{"compound": "Al2Pt", "space_group": "Fm-3m", "system": "fluorite lattice, [100] tensile loading under constant 4 GPa hydrostatic confinement, all other strains free to relax, stress and strain as increments from the hydrostatic preload", "method": "r²SCAN", "remark": "past the first instability in r2SCAN", "length of the most stretched Al–Al bond at 40% tensile strain [Å]": 4.093, "length of the most stretched Al–Al bond at 42.5% tensile strain [Å]": 4.166, "length of the most stretched Al–Al bond at 45% tensile strain [Å]": 4.239, "length of the most stretched Al–Al bond at 47.5% tensile strain [Å]": 4.312, "length of the most stretched Al–Al bond at 50% tensile strain [Å]": 4.386, "length of the most stretched Al–Al bond at 52.5% tensile strain [Å]": 4.459}